Simulation summary

Calculations on a Zn atom (bonded to 4 O at 1.94 to 2.03 Å) in amorphous In-Ga-Zn oxide (In:Ga:Zn = 1:3:6) (defect-free, quenched sample 8) with LAK on r²SCAN geometries (remark: such values missed their lab check; a learned potential made the glass) yield a ⁶⁷Zn quadrupolar coupling constant C_Q of 20.5 MHz.

Calculations on Ti-doped polar orthorhombic ZrO2 (Pca2₁) with Ti on 12.5% of cation sites ((001) film at 0% biaxial strain, one quasi-random Zr28Ti4O64 cell, lowest unconstrained path found for polarization reversal in 32 formula units) with HSE06 on r²SCAN+rVV10 geometries yield a calculated bandgap energy (at the transition state) of 4.90 eV.

With r²SCAN+rVV10 with HSE06 band edges, we obtain for interstitial boron in ordered Mg0.5Zn0.5Se (space group #115) (an ordered alloy, in the growth that favours it most, with chemical potentials relative to the elements of 0 eV for B) (remark: a lower state may be missing; not checked against measurements) a defect formation energy ΔHD,q (q = +3, EF = EV) of 0.22 eV, a defect formation energy ΔHD,q (q = +2, EF = EV) of 1.80 eV, a defect formation energy ΔHD,q (q = +1, EF = EV) of 2.26 eV, a defect formation energy ΔHD,q (q = 0, EF = EV) of 4.32 eV, a defect formation energy ΔHD,q (q = -1, EF = EV) of 6.72 eV and a defect formation energy ΔHD,q (q = -2, EF = EV) of 10.17 eV.

Calculations on the dissociation of Si2H6* into SiH3SiH2* and H* on the Si-terminated TaSi2(10-12) surface precovered with 11.8 Si atoms/nm² (1.53 nm² cell) with rev-vdW-DF2 yield a breaking Si-H bond distance at the TS of 1.75 Å, a TS imaginary mode frequency with a frozen slab (absolute value) of 445 cm⁻¹, a net charge on the adsorbate at the saddle point (Bader partitioning) of -0.24 e and an E_ZPE(TS) − E_ZPE(IS) of -0.10 eV.

With LAK on r²SCAN geometries, we obtain for Si3Ge (space group P-4m2) in which Sn replaces 0.521% of the Si atoms (1.9×10²⁰ cm⁻³) (ordered alloy, periodic array of neutral dopants, site beside 2 Si and 2 Ge, at the undoped r2SCAN lattice, site symmetry mm2, no spin-orbit coupling) (remark: not checked against measurements; another form is close in energy, and other methods may prefer it) a conduction band velocity normalized to the undoped band's at the level one electron per dopant would reach (corrected for the dopant array's band folding) of 1, a Bloch spectral weight of the unfolded CB where EF would lie if each dopant donated one electron of 100 %, a Sn character of the CB (at EF for 1 e⁻ per dopant) of 0.5 % and a host CB weight on the substitution site before doping (at EF for one electron per dopant) of 0.4 %.

With r2SCAN, we obtain for substitutional B in the Σ5 (310) symmetric tilt grain boundary about [001] in diamond-cubic Si (most stable site, charge -1, one solute atom per 0.94 nm²) (remark: no finite-size charge correction) a smallest B-Si spacing around the B solute of 2.04 Å, a net Bader charge of the B solute of -1.71 e and a Voronoi polyhedral volume of the B solute atom of 14.3 Å³.

Calculations on a C atom (bonded to 2 F and C, and to Ta of the surface; C-F 1.37 to 1.47 Å, C-C 1.51 Å, C-surface Ta 2.28 Å) of intact adsorbed hexafluorobutadiene on distorted form of the adsorbate-free c-TaN(100) surface (coverage 0.65 per nm²) with r²SCAN+rVV10 (remark: the thin slab distorts; the surface is metastable, as it has a lower form; at best metastable, as a reacted form is lower) yield a z − z(top heavy atom of the adsorbate-free surface) of 1.5 Å.

Calculations on a substitutional vanadium dopant adjacent to a monovacancy in hcp cobalt metal (in the lowest form on its migration path) with RPBE yield an on-site magnetic moment of the solute of -1.4 μB and a defect-induced magnetic moment change ΔM of -5.9 μB.

With ωB97X-D3(BJ), we obtain for the product complex of the gas-phase protolysis Ir(cod)Cp + N2H4 → Ir(NH2NH)(cod) + CpH (singlet; cod: 1,5-cyclooctadiene) a H-C bond distance (bond that forms during the reaction) of 1.10 Å and a MBO of the H–C bond that forms in the reaction of 0.92.

With PBEsol, we obtain for wurtzite GaN with Li on 4.17% of the cation sites and Hf on 8.33% of the cation sites (stress-free, one quasi-random Ga42Hf4Li2N48 cell, uniform polarization reversal through the layered hexagonal structure) (remark: not checked against measurements) an energy barrier to polarisation reversal, ΔEb of 346.9 meV per formula unit, an energy difference between the reversed and initial states at fixed dopant positions of -0.3 meV per formula unit and a Ps = ΔP/2 along the c axis of 129.3 μC/cm2.

With r2SCAN, we obtain for a Ga atom (bonded to 4 O; 3.51 Å from the defect) at an O vacancy (charge 0; the missing O was bonded to 3 Ga; nearest metals Ga at 1.5 Å, Ga at 1.9 Å, Ga at 2.2 Å, Ga at 3.1 Å and Zn at 3.4 Å) in amorphous Ga-Zn oxide (Ga:Zn = 2:1) (remark: such values missed their lab check; a learned potential made the glass; includes a lasting rearrangement of the glass) a ⁷¹Ga NMR quadrupolar coupling parameter C_Q of -15.7 MHz and an EFG tensor asymmetry of 0.68.

Calculations on a free-standing (10-10) slab, 2.84 nm thick, of Ni2Al3 (space group #164) (25 atomic layers, both faces Al-terminated, 300 K, current along [1-210]) with PBEsol on rescaled r²SCAN geometries (remark: not checked against measurements) yield a conductance per unit width in the ballistic limit of 19.8 G₀/nm, a specific ballistic conductance Gb/A of 0.539 ×10¹⁵ S/m², a conductance per unit cross section relative to bulk in the ballistic limit of 0.904 and a fraction of bulk conductivity at the same constant scattering time of 0.766.